DFT results

| Formula | Symmetry | Method | Shear modulus [GPa] | Young's modulus [GPa] |
|---|---|---|---|---|
| Si2Se | Pmmn | r2SCAN+D4 | 31 | 73 |
| Co₃Pd₅ | P4/mmm | r²SCAN | 57 | 154 |
| La3Cu3Bi4 | I-43d | r2SCAN+rVV10 | 47 | 116 |
| La₂Ag₃ | Cmcm | r²SCAN | 14 | 38 |
| CaPd₄Au₈ | I4/mmm | r²SCAN | 32 | 89 |
| Ac7Rh5 | C2/m | r²SCAN | 19 | 51 |
| Sr₂Mg₅Ag₅ | Pmmm | r2SCAN+rVV10 | 23 | 59 |
| Fe₆Ga | C2/m | r²SCAN | 78 | 203 |